{"compound": "SnGeSi8C10", "space_group": "C222, No. 21", "method": "GFN1-xTB (tight binding)", "remark": "doubtful", "directionally averaged hole effective mass (harmonic mean) [m0]": 0.709}
{"compound": "NaAgTe", "space_group": "P4/nmm, No. 129", "system": "neutral Na-site vacancy (VNa), 24-atom supercell, elemental reference states", "method": "PBEsol+D3(BJ)", "remark": "doubtful: it includes the strain energy of another functional's geometry", "defect formation energy [eV]": 2.19}
{"compound": "Ru3RhCo2Al6", "space_group": "P2/m", "system": "(100) surface, 18.6 Å film", "method": "PBE", "mean density of states in a window of roughly ±0.2 eV centred on EF [states/eV per atom]": 0.645}
{"compound": "cesium lead bromide", "space_group": "I4/mcm, No. 140", "system": "(100) surface, film thickness 4.0 Å", "method": "PET-MAD-S 1.6 (machine-learned potential)", "surface energy per unit area [J/m^2]": 0.22}